crystal; symmetry; system; functional; remark; result; lab value
Na4In4As3P; P1; -; GGA-PBEsol; -; "transverse speed of sound in a polycrystal 1.787 km/s; elastic Debye temperature 200.5 K"; -
ScAgZn2; Fm-3m; (110) face, 13.5 Å thin film; PET-OMat-S (machine-learned potential); -; surface energy 1.09 J/m2; -
Tl8Ga; C2/m; -; r2SCAN meta-GGA; -; density of states within about 0.4 eV of the Fermi level 0.465 states/eV per atom; -
RhAu2Bi4; C2/m; neutral Rh_Au center (next to 2 Au and 6 Bi), supercell size: 28 atoms; r2SCAN+SOC; -; density of states within about 0.4 eV of the Fermi level 0.473 states/eV per atom; -
Y6Si2SbTe3; P-1; neutral Sb_Si center, supercell size: 36 atoms, reference: pure elements; DFT-LDA; doubtful: it includes the strain energy of another functional's geometry; formation energy -1.08 eV; -
Ni5Ge; -; (100)-oriented film, thickness ~11 Å, Pt replacing the outermost Ni atoms; HSE06 hybrid DFT; doubtful; work function 5.03 eV; -
BaCuSnSb; Cmcm; -; HSE06 hybrid DFT; -; density of states within about 0.2 eV of the Fermi level 0.309 states/eV per atom; -
MoP; P3m1; Na_Mo center, substituted fraction x = 1/18; r2SCAN meta-GGA; -; "lattice constant a 3.254 Å; lattice constant c 3.189 Å; mean distance from the doped site to its 6 nearest neighbours 2.554 Å; change in volume per atom 1.390 %"; -
Mg2SiO4; Fd-3m; Bi substituting for Mg, 25% Bi; r2SCAN meta-GGA; -; "calculated widest gap near the Fermi level 1.159 eV; calculated gap between filled and empty levels 0.551 eV"; undoped Mg2SiO4 (forsterite, Pnma): optical gap 7.5 eV (single crystal, onset of absorption, possibly excitonic, band gap may be higher, optical transmission)
LiBaP; P-6m2; Sr_Ba center, substituted fraction x = 1/8; r2SCAN meta-GGA; -; substitution energy 0.08 eV; -
Sc3SiN; -; (100)-oriented film, thickness t ≈ 9 Å (ordered-cell indices), Ga substitution at the outermost Sc sites; r2SCAN meta-GGA; -; density of states within about 0.2 eV of the Fermi level 0.502 states/eV per atom; -
MgRuGa; -; (110)-oriented film, thickness ~14 Å, Al replacing the outermost Ga atoms; optB88-vdW; -; work function 4.08 eV; -